DFT results

* Cr3Si-type PtNb₃: DFT (PBE) ΔHf -0.41 eV per atom
* BeRu₄Ta₂As (P4/mmm, tetragonal): DFT (r2SCAN) ΔHf -0.34 eV per atom
* HgCs₂Br₄ (P2₁/c, monoclinic): r²SCAN+rVV10 ΔHf -1.44 eV per atom
* MnK₂O₄ (Cmcm, orthorhombic): r²SCAN+U ΔHf -1.66 eV per atom [experiment: MnK2O4 (orthorhombic, Pnma): formation enthalpy -1180 kJ/mol, or -1.747 eV/atom]
* Sc2TiIr5B2 (P4/mbm): DFT (PBEsol) ΔHf -0.90 eV per atom
* Rh₄InLiO₈ (F-43m, cubic): DFT (r2SCAN) ΔHf -1.21 eV per atom
* NbVO4 (Cmmm): r²SCAN+U ΔHf -2.80 eV per atom
* GdPt2Si2 (P4/nmm): DFT (PBE) ΔHf -1.09 eV per atom
* Ca2BeMoN4 (I-4): r²SCAN+rVV10 ΔHf -1.07 eV per atom
* Al₅Ni₁₅Ce₄ (Cmmm, orthorhombic): DFT (r2SCAN) ΔHf -0.47 eV per atom
* CoRb₂I₄ (P2₁/m, monoclinic): r²SCAN+rVV10 ΔHf -1.12 eV per atom
* alpha-MnF₄: hybrid DFT (HSE06) ΔHf -2.32 eV per atom [experiment: MnF4 (phase not stated): formation enthalpy -1108 kJ/mol (298 K)]